Formula  Method  Remark  Result
gas-phase formation of WBr4Cl and BBrCl2 from WBr5 and BCl3 via ligand exchange  r²SCAN-D4//ωB97X-D3(BJ)  not checked against measurements; strong spin-orbit coupling is left out  H(TS) − H(separated reactants) at 298 K, doublet path, step 2 of 2 17.7 kJ mol⁻¹
gas-phase formation of Ta(OH)4I and HI from Ta(OH)3I2 and H2O by protonolysis  ωB97M-V//ωB97X-D3(BJ)  this method missed its lab check on activation energies  TS enthalpy at 298 K relative to separated reactants (singlet pathway, step 2 of 2) -22.0 kJ mol⁻¹
the gas-phase ligand exchange BBr3 + AlI3 → BBr2I + AlBrI2  ωB97M-V//ωB97X-D3(BJ)  not checked against measurements  TS enthalpy at 298 K relative to separated reactants (singlet pathway, step 2 of 2) -16.6 kJ mol⁻¹